formula	system	theory	remark	result
adsorbed CHCHCCCHCHCC on Rh(100)	-	optB88-vdW//rev-vdW-DF2	the same calculation in rev-vdW-DF2 missed its lab check	E$_{f}$ (vs. CH$_{4}$(g), H$_{2}$(g)) 7.75 eV
atomic H on Cp-precovered Ir(111) (1.9 Cp/nm²)	surface cell area 1.61 nm²	r²SCAN+rVV10//rev-vdW-DF2	the same calculation in rev-vdW-DF2 missed its lab check on clean surfaces; the layer has a lower arrangement that the search missed	formation energy relative to H$_{2}$(g) -0.64 eV
Cl interstitial in 2:1:2 (In:Ga:Zn) amorphous In-Ga-Zn oxide	at a site where it rests at charge -1 as a chloride ion, with Cl bonded to Zn at 2.57 Å, Ga at 2.60 Å, Zn at 2.63 Å, In at 2.66 Å, In at 2.98 Å, Fermi level at the conduction band minimum, against ½Cl2	HISS	a learned potential made the glass; not checked against measurements; one site in one model	defect formation energy, q = -1 -0.96 eV
Hf(CH2)(CH3)Cp2 adsorbed on Si-terminated HfSi(210) (axes b < c < a)	-	RPBE//rev-vdW-DF2	the same calculation in rev-vdW-DF2 missed its lab check	E$_{form}$ (ref. Hf(s), CH$_{4}$(g), H$_{2}$(g)) 13.24 eV
CHCCHCC adsorbed on the Al-terminated NiAl(100) surface	-	r²SCAN+rVV10//rev-vdW-DF2	the same calculation in rev-vdW-DF2 missed its lab check	E$_{f}$ (vs. CH$_{4}$(g), H$_{2}$(g)) 6.77 eV
SiHCl$_{2}$/Si-covered δ-Ni$_{2}$Si(100) (b < a < c, Ni-terminated, 13.4 Si/nm²)	surface cell area 1.05 nm²	RPBE//rev-vdW-DF2	the same calculation in rev-vdW-DF2 missed its lab check on clean surfaces; the surface itself rearranges	formation energy (gas-phase references: HCl, SiH$_{4}$, H$_{2}$) -1.90 eV; E$_{ads}$ − E$_{ads}$(clean surface), positive if weaker 0.43 eV